Formula; Space group; System; Functional; Theoretical maximum bandgap in the neighbourhood of the Fermi energy [eV]; Theoretical energy of the lowest unoccupied state relative to the highest occupied state [eV]; net spin magnetic moment per cell [μB]; Largest atomic spin magnetic moment [μB]
LaAuS2; R-3m; Cd substituting for Au, 1 in 7; HSE06; 1.722; 0.750; 1; 0.164